DFT results

trigonal TiMoSe3Te (P3m1) by optB88-vdW -> density of states within about 0.4 eV of the Fermi energy 0.401 states/eV per atom
tetragonal Ni3AgAl4 (P4/mmm), cobalt on the nickel site (CoNi) (site 1 of 2), 1 of 12 replaced by GAM -> density of states within about 0.4 eV of the Fermi energy 0.401 states/eV per atom
monoclinic ScCu5Ga6Si (Cm), close dopant pair by HSE06 -> density of states within about 0.4 eV of the Fermi energy 0.213 states/eV per atom
SrCa3Ag4 (Pmm2) by AM05 -> density of states within about 0.4 eV of the Fermi energy 0.546 states/eV per atom